MgAu5 (P-62m) by GGA-PBEsol => formation energy -0.27 eV/atom